formula & space group & system & method & remark & surface energy [J/m^2] \\
\hline
Ga$_{2}$CS & #160 & (11$\bar{2}$0) surface, 10.5 Å thick film & revPBE+D3(BJ) & doubtful: it includes the strain energy of another functional's geometry & 1.3 \\